{"formula": "a-InGaZnO4 at a low density of 5.24 g/cm³", "case": "Ga atom (bonded to 4 O at 1.82 to 1.91 Å), non-defective cell, melt-quench realization 1", "xc": "r2SCAN with semicore states", "remark": "such values missed their lab check; a learned potential made the glass", "⁷¹Ga QCC (C_Q) [MHz]": 22.6}
{"formula": "amorphous oxide with a metal composition of In:Ga:Zn = 3:1:2", "case": "Ga atom (bonded to 5 O; to 4 O without the defect; 2.94 Å from the defect) at interstitial H (charge +1; as a hydroxyl; nearest metals In at 2.6 Å, In at 2.6 Å, In at 2.7 Å, Ga at 2.8 Å and Ga at 2.9 Å)", "xc": "LAK on r2SCAN geometries", "remark": "such values missed their lab check; a learned potential made the glass", "⁷¹Ga QCC (C_Q) [MHz]": -6.0}